When a (11-20) film of AlHSiSr (~8 Å thick) is calculated with GGA-PBEsol, the lattice constant a is 4.796 Å, the lattice constant b is 7.286 Å and the height between the outermost atoms is 8.714 Å.
When a Se substitutional on Te (SeTe) (4-fold site) in BTe4Zr4 (space group C2/m) (sublattice concentration 1/12) is calculated with r²SCAN, the lattice constant a is 13.58 Å, the lattice constant b is 3.814 Å, the lattice constant c is 9.982 Å, the mean distance from the doped site to its 4 nearest neighbours is 2.838 Å and the change in volume per atom is -0.833 %.
When a Mo substitutional on vanadium (Mo(V)) (site 2 of 2) in InO8V2Y (space group I-4m2) (sublattice concentration 1/8) is calculated with r²SCAN, the lattice constant a is 7.016 Å, the lattice constant c is 6.328 Å, the mean distance from the doped site to its 4 nearest neighbours is 1.761 Å and the change in volume per atom is 1.673 %.
When Cu6MgO8 (space group Fm-3m) is calculated with r²SCAN, the lattice constant a is 8.991 Å.
When Co4Fe3Ni (space group P-4m2) is calculated with GGA-PBEsol, the lattice constant a is 3.453 Å, the lattice constant c is 7.205 Å, the density is 8.931 g/cm³, the mean distance to the nearest neighbour is 2.441 Å and the mean distance from Fe to its 12 nearest neighbours is 2.485 Å.
We ran r²SCAN on a Ni substitutional on Ga (NiGa) (site 2 of 2) in monoclinic Ga2Se3 (x_Ni = 25%) and found that its lattice constant a is 6.698 Å, its lattice constant b is 11.53 Å, its lattice constant c is 6.570 Å, its mean distance from the doped site to its 4 nearest neighbours is 2.306 Å and its change in volume per atom is -4.923 %.
We ran r²SCAN on a P substitutional on Se (PSe) (next to 1 Cu) in CuSe3SrY (space group P21/m) (sublattice concentration 1/12) and found that its lattice constant a is 8.593 Å, its lattice constant b is 4.054 Å, its lattice constant c is 9.042 Å, its mean distance from the doped site to its nearest neighbour is 2.293 Å and its change in volume per atom is -0.067 %.
Experimentally, BaO3Zr (Pm-3m) has a = 4.193 Å (cubic perovskite). We ran r²SCAN on cubic BaO3Zr and found that its lattice constant a is 4.206 Å.
We ran r²SCAN on a Bi substitutional on Sb (BiSb) in Ca2O6SbSc (space group P21/c) (sublattice concentration 1/4) and found that its lattice constant a is 5.510 Å, its lattice constant b is 5.675 Å, its lattice constant c is 9.627 Å, its mean distance from the doped site to its 6 nearest neighbours is 2.080 Å and its change in volume per atom is 1.411 %.
We ran r²SCAN on an Al substitutional on Zn (AlZn) in AgCuMg3Y3Zn (space group P3) (sublattice concentration 1/6) and found that its lattice constant a is 7.546 Å, its lattice constant c is 4.122 Å, its mean distance from the doped site to its 9 nearest neighbours is 3.040 Å and its change in volume per atom is 0.292 %.
We ran r²SCAN on Ca6PdSb2 (space group P-62m) and found that its lattice constant a is 8.339 Å and its lattice constant c is 4.512 Å.
In the lab, Cr3Ge (Pm-3n) shows a = 4.623 Å (β-W type). We ran r²SCAN on A15 Cr3Ge and found that its lattice constant a is 4.547 Å.
When a Sb substitutional on vanadium (Sb(V)) in ilmenite-type CuO3V (space group R-3) (sublattice concentration 1/8) is calculated with r²SCAN, the lattice constant a is 4.978 Å, the lattice constant c is 14.11 Å, the mean distance from the doped site to its 3 nearest neighbours is 1.953 Å and the change in volume per atom is 2.379 %.
We ran r²SCAN on a Nb substitutional on vanadium (Nb(V)) in D022 Pd3V (sublattice concentration 1/8) and found that its lattice constant a is 3.868 Å, its lattice constant c is 7.806 Å, its mean distance from the doped site to its 12 nearest neighbours is 2.753 Å and its change in volume per atom is 1.120 %.
We ran GGA-PBEsol on Mn2PdNiSb2 (space group R3m) (under +2% of biaxial strain in the (0001) plane ({111} on the underlying cubic axes)) and found that its lattice constant a is 4.294 Å and its lattice constant c is 20.43 Å.
We ran r²SCAN on Y substituting for Ca in Ca2PdZn7 (space group C222) (1 in 6) and found that its lattice constant a is 5.785 Å, its lattice constant b is 5.816 Å, its lattice constant c is 10.86 Å, its mean distance from the doped site to its 16 nearest neighbours is 3.260 Å and its change in volume per atom is -0.695 %.